DFT results

compound  system  theory  remark  result
reaction Ir(C2H4)2(Cp)* → Ir(cyclo[CCHCHCHCH])(C2H4)2* + H* on Ir(211) precovered with 1.6 (Cp) per nm²  cell cross-section 1.82 nm^2  rev-vdW-DF2  this method missed its lab check on clean surfaces' barriers  energy of the activated complex relative to the reactant in the gas phase -2.51 eV; difference in gas-referenced transition-state energy between the covered and clean surfaces (covered − clean) 1.30 eV
Mo(PF3)6(a) → Mo(PF3)5(a) + PF3(a) on Mo(110) precovered with 6.8 × 10¹⁴ NH/cm²  cell cross-section 1.75 nm^2  RPBE//rev-vdW-DF2  only an estimate, as no saddle converged  energy of the activated complex relative to the reactant in the gas phase 2.09 eV
the reaction HCOOH* → HCOO* + H* on Ru(0001) precovered with 5.9 O per nm²  1.02 nm² cell  rev-vdW-DF2  this method missed its lab check on clean surfaces' barriers; any barrier to entering the layer is left out  energy of the activated complex relative to the reactant in the gas phase -0.44 eV